Computed values

With HSE06-D3(BJ)//r²SCAN+rVV10, we obtain for the etch step (*O)2SiF2 + FNO(g) → (*O)SiF3 + *ONO (FNO breaking the Si-O back bond; once the site has reacted with 1 HF) on a-SiO₂ (4.1 OH/nm²) (at the Si that starts bonded to F at 1.57, F at 1.58, O at 1.60 and O at 1.61 Å, whose 1.61 Å bond breaks, 1.45 nm² cell) (remark: not checked against measurements; one patch of a glass that a learned potential made; one site of one small amorphous model; the surface is metastable, as it has a lower form) an adsorption energy before reaction (negative if bound) of -0.43 eV, a reaction energy (from the separated reactants to the product) of -0.37 eV and a reaction energy (from the separated reactants to the product, at the best site found) of -0.53 eV.
With transition-state theory on RPBE with r²SCAN+rVV10's prefactor, we obtain for a single Ru adatom on W(110) with Ni in a quarter of its top layer (remark: not checked against measurements; the added element's arrangement is assumed; the prefactor is assumed, and may be tenfold off) a rate per path of exchange with a surface atom (25 °C) of 2.7e-10 s⁻¹, a rate per path of exchange with a surface atom (100 °C) of 6.8e-06 s⁻¹, a rate per path of exchange with a surface atom (250 °C) of 0.72 s⁻¹ and a rate per path of exchange with a surface atom (400 °C) of 440 s⁻¹.